amorphous phase of InGaZnO4 (3 K/ps quench), 10 non-hydroxyl O atoms (those within 4 Å of the defect) at interstitial H (charge -1; as a hydroxyl; nearest metals Ga at 2.5 Å, Zn at 2.5 Å, In at 2.6 Å, In at 2.6 Å and Zn at 3.3 Å)
functional: r²SCAN
remark: not checked against measurements; a learned potential made the glass; it may ionize in a larger cell; metals trap two of the electrons, and in HSE06 such forms are almost never as stable as charge +1; without the cell's charged background, about 0.2 eV higher per unit of positive charge
average defect-induced change in the initial-state O 1s binding energy of the same atoms: -0.08 eV